Calculated properties

compound & symmetry & functional & remark & result \\
\hline
tetragonal Ba4SbTe2Cl & I4/mmm & r2SCAN+D4 & doubtful & electron band mass 0.39 mₑ \\
tetragonal LaMg4Si3 & P4/mmm & PET-MAD-S 1.6 (machine-learned potential) & - & second-order elastic constant C44 41.44 GPa; polycrystalline Poisson's ratio ν (Hill average) 0.222; polycrystalline longitudinal elastic wave velocity vl 6.198 km/s; shear sound speed (polycrystalline) 3.705 km/s; Debye characteristic temperature from elastic data 440.6 K \\
rhombohedral GaPtSrBa & R3m & r2SCAN & - & volume 37 Å3/atom \\
monoclinic Mg2Si2PSb3 & C2 & PBEsol & - & formation energy -0.1 eV/atom \\